First-principles data

Task: estimate the B3LYP result for Zn<sub>3</sub>Sb<sub>6</sub>Se<sub>2</sub>S (Cm) (remark: doubtful: it includes the strain energy of another functional's geometry).
Answer: energy of mixing from ZnSb2Se and ZnSb2S in the R3m structure -0.957 meV/atom